Calculated properties

At the GGA-PBEsol level, a single Ni adatom on α-cristobalite SiO2(101) with 4.9 F per nm² (unreacted adsorbed state) (remark: the same calculation in r2SCAN+rVV10 missed its lab check; an atom lies within the surface) shows an energy required to remove the adatom from the surface to vacuum as a free atom of 1.67 eV.

According to rev-vdW-DF2, Co(tmeda)(CH3)Cl adsorbed on Al/Co-terminated CoAl(110) (tmeda: tetramethylethylenediamine) (remark: some starts fell apart, so it may be short-lived) has a shortest adsorbate-to-substrate Cl–Al bond distance of 2.72 Å, an adsorbate Co–C bond length of 1.93 Å, a max. C-H bond length (adsorbate) of 1.26 Å, an adsorbate Co–N bond length of 2.18 Å, a max. C-N bond length (adsorbate) of 1.49 Å and a r(C–C) within the adsorbate of 1.52 Å.

At the r²SCAN ΔSCF on r²SCAN+rVV10 geometries level, a surface Zr atom (bonded to 6 O and H; 1.3 Å below the adsorbate-free surface's top heavy atom) beside intact adsorbed HfCp(NMe2)3 on clean monoclinic ZrO₂(1̄11) surface (surface coverage 0.75 nm⁻²) (remark: its lab check passed, but had no case like this; less sure for a transition metal in a compound) shows a Zr 3d5/2 XPS shift due to initial-state effects, measured from the substrate's own peak of 0.27 eV.

According to scalar-relativistic r²SCAN, a pair of neutral Al and Ru atoms in vacuum (lowest state found, E(AB) − E(A) − E(B)) (remark: not checked against measurements) has an interaction energy at a separation of 0.5 Å of 1092.3 eV, an interaction energy at a separation of 0.6 Å of 618.1 eV, an interaction energy at a separation of 0.7 Å of 376.2 eV, an interaction energy at a separation of 0.8 Å of 237.1 eV, an interaction energy at a separation of 0.9 Å of 150.7 eV and an interaction energy at a separation of 1 Å of 94.70 eV.

According to r²SCAN+rVV10, a free-standing (001) film of 5 cation layers cut from θ (C2/m) Al2O3 (indexed on a 11.8 × 2.9 × 5.6 Å cell, bare) (remark: not checked against measurements) has a specific surface energy (mean of both faces) of 2.3 J/m², an energy relative to the bulk α (corundum, R-3c) phase of 576.5 meV per cation, an energy of the crystal that it was cut from relative to the bulk α (corundum, R-3c) phase of 76.9 meV per cation and a size of the vacuum-level shift from one face to the other of 0.34 eV.

At the PBEsol ΔSCF on r²SCAN+rVV10 geometries level, a C atom (bonded to 3 H and Al, and to Ti of the surface; one of 2 alike) of intact adsorbed AlMe3 on bare TiN(100) (coverage 0.86 per nm²) (remark: not checked against measurements; the hole is probably overscreened in this small cell) shows a ΔE_B(C 1s) relative to C bound to 3 H and Al in gaseous Me3Al, after adding the work function Φ of the adsorbate-free surface of -2.26 eV.

At the optB88-vdW//rev-vdW-DF2 level, surface-bound RuF₂ on aluminum-terminated RuAl(100) (remark: the same calculation in rev-vdW-DF2 missed its lab check) shows a formation energy referenced to solid Ru and gas-phase HF and H₂ of -1.73 eV.

According to r2SCAN meta-GGA, an O atom (bonded to 2 In and 1 Ga; 3.71 Å from the defect) at interstitial H (charge +1; as a hydroxyl; nearest metals Ga at 2.4 Å, In at 2.5 Å, Ga at 2.5 Å, Zn at 2.6 Å and Ga at 2.9 Å) in amorphous In-Ga-Zn-O (In:Ga:Zn = 2:2:1) (remark: such values missed their lab check; a learned potential made the glass) has a C_Q (e²qQ/h) of ¹⁷O of 5.04 MHz and a η_Q of 0.72.

According to r²SCAN+rVV10, a 5-atom Sb nanocluster on the CH₃-capped Si(111) surface, one CH₃ per top Si atom (unreacted adsorbed state) (remark: this method missed its lab check) has an energy of the heaped or upright form less the flat-lying form of -0.82 eV.

At the r²SCAN+rVV10 level, the etch step *GaCl2 + *N + HF(g) + H2O(g) → *GaCl2-F + *N-H + H2O(g) (HF splitting its H-F bond over GaCl2 and N, with H2O as the proton's relay) on GaN(0001), with three Cl for every four top Ga atoms (1.05 nm² slab cell) (remark: not checked against measurements; a higher saddle may lie on the way; other bonds change too; the polar slab has an unscreened field; the saddle covers only a later part of the step) shows an activation energy from the adsorbed state of 2.37 eV and a transition-state energy relative to the separated reactants of 0.65 eV.

According to ωB97M-V/SMD//B3LYP-D4 with no outer waters, the aqueous conversion of [Cu(C6H12NO4)(H2O)] (roughly tetrahedral, singlet, ligand bound by 1 alcohol OH, 1 amine N and 1 carboxyl O, protonated at alcohol O and coordinated alcohol O) to [Cu(C6H12NO4)(H2O)2] (tetrahedral, singlet, ligand bound by 1 amine N and 1 carboxyl O, protonated at alcohol O ×2) (balanced by liquid water; ligand, in any protonation state: bicinate) (remark: not checked against measurements) has a change in standard Gibbs free energy at 25 °C of 25.5 kJ/mol.

At the transition-state theory on HSE06-D3(BJ)//r²SCAN+rVV10 level, the reaction Ru(dmbd)(CO)3 → Ru(dmbd)(CO)2* + CO (Ru(dmbd)(CO)3 = tricarbonyl(2,3-dimethylbutadiene)ruthenium) at a full inhibitor layer of acetylacetone (enol) (bound by Hacac + NH2* → C5H7O2* + NH3; 3.4 per nm²) on amorphous Si₃N₄ film surface with NH₂ and NH site densities of 4.3 and 4.3 nm⁻², respectively (cell footprint 1.16 nm², gas pressure set to 10 Pa) (remark: not checked against measurements; a structure isn't fully relaxed; from a constrained structure, not a true saddle; its edge-sharing tetrahedra may be unusually reactive; one patch of a glass that a learned potential made; the final products' energy is unknown; the slab has a lower form; with estimated vibrations) shows a log10(net TOF / s⁻¹) at 150 °C, without competing reactions of -88.5, a log10(net TOF / s⁻¹) at 250 °C, without competing reactions of -71.6 and a log10(net TOF / s⁻¹) at 350 °C, without competing reactions of -60.2.